Computed values

beta-gallium sesquioxide, Cl_O–Be_Ga complex, charge +1, spin 1/2, on the Ga site with 4 O at a mean 1.84 Å and the O site with 3 Ga at a mean 1.91 Å, about C1 symmetry, nucleus: Ga with 4 O at 1.82 to 1.88 Å, 3.27 Å from the atom with the most spin / DD-PBE0 on HSE06 geometries (remark: the isotropic part lacks core polarization) / isotropic ⁶⁹Ga hyperfine coupling a: -34.6 MHz / axial ⁶⁹Ga hyperfine coupling b (A∥ = a + 2b): 0.54 MHz
wurtzite GaN (space group P63mc), Mn on Ga's site next to interstitial H, charge +1, spin 2, about Cs symmetry, nucleus: Ga with 4 N at 1.91 to 1.99 Å and 1 Mn at 2.72 Å, 2.72 Å from the atom with the most spin, mean of 2 alike / r2SCAN on HSE06 geometries (remark: the isotropic part lacks core polarization; in a test radical the isotropic part was over 25% off the all-electron value) / isotropic ⁶⁹Ga hyperfine coupling a: 9.40 MHz / axial ⁶⁹Ga hyperfine coupling b (A∥ = a + 2b): 1.05 MHz